First-principles data

BiNaS<sub>2</sub> (space group No. 141), (100) surface plane by r2SCAN -> surface energy γ 0.28 J/m^2
chalcopyrite In<sub>0.5</sub>Al<sub>0.5</sub>As (space group No. 122), (101) surface plane by r2SCAN -> surface energy γ 0.91 J/m^2
As<sub>2</sub>Ge<sub>3</sub>Sb (space group No. 12), (20-1) surface plane by r²SCAN+rVV10 -> surface energy γ 0.17 J/m^2
Pd<sub>5</sub>S<sub>2</sub> (space group No. 15), (100) surface plane by RPBE -> surface energy γ 0.30 J/m^2
ordered Hg<sub>0.25</sub>Cd<sub>0.75</sub>Te (space group No. 38), (100) surface plane by r²SCAN+rVV10 (remark: perhaps lowered by a distortion) -> surface energy γ 0.34 J/m^2
PrErS3 (space group P21/m), (102) surface by r2SCAN -> surface energy γ 0.82 J/m^2
Br<sub>6</sub>CsIn<sub>3</sub> (space group No. 58), (010) surface plane by r²SCAN+rVV10 -> surface energy γ 0.15 J/m^2
AlTa2N3 (space group P63/mmc), (20-21) surface by r2SCAN -> surface energy γ 2.73 J/m^2
Sc<sub>5</sub>Te<sub>8</sub> (space group No. 12), (20-1) surface plane by r²SCAN+rVV10 -> surface energy γ 0.55 J/m^2
As<sub>7</sub>Ga<sub>13</sub>P<sub>7</sub>Sb (space group No. 146), (21-31) surface plane by r2SCAN -> surface energy γ 0.70 J/m^2
Mn4ZnC2 (space group Pnma), (301) surface by r2SCAN -> surface energy γ 1.79 J/m^2
Sr2CuVO6 (space group Fm-3m), (331) surface by r2SCAN (remark: may be polar) -> surface energy γ 1.13 J/m^2
AsCs<sub>2</sub>CuSe<sub>4</sub> (space group No. 82), (100) surface plane by r2SCAN -> surface energy γ 0.19 J/m^2
MoSb<sub>2</sub>Y<sub>6</sub> (space group No. 189), (11-21) surface plane by r2SCAN -> surface energy γ 1.10 J/m^2
GaNiSn (space group No. 166), (01-15) surface plane, NM calculation by r2SCAN -> surface energy γ 0.91 J/m^2
HfFeCo (space group Imma), (010) surface by r2SCAN -> surface energy γ 2.57 J/m^2
B<sub>4</sub>LaMo (space group No. 55), (010) surface plane by r2SCAN -> surface energy γ 2.04 J/m^2
Al<sub>2</sub>CaMgN<sub>6</sub>Si<sub>2</sub> (space group No. 7), (110) surface plane by r2SCAN (remark: may be polar) -> surface energy γ 1.96 J/m^2
Hf<sub>2</sub>Sc<sub>2</sub>Si<sub>3</sub>Zr (space group No. 63), (312) surface plane by r2SCAN -> surface energy γ 1.76 J/m^2
Bi4Si3O12 (space group I-43d), (211) surface by r2SCAN -> surface energy γ 0.97 J/m^2
O<sub>3</sub>Zr<sub>2</sub> (space group No. 137), (001) surface plane by r2SCAN -> surface energy γ 1.45 J/m^2
Be<sub>2</sub>CuGaTe<sub>4</sub> (space group No. 121), (111) surface plane by r²SCAN+rVV10 (remark: may be polar) -> surface energy γ 0.68 J/m^2
Ba<sub>4</sub>In<sub>3</sub>O<sub>10</sub>Tl (space group No. 28), (010) surface plane by r2SCAN -> surface energy γ 0.96 J/m^2
Cd<sub>2</sub>Cs<sub>2</sub>HgTe<sub>4</sub> (space group No. 72), (112) surface plane by r²SCAN+rVV10 -> surface energy γ 0.34 J/m^2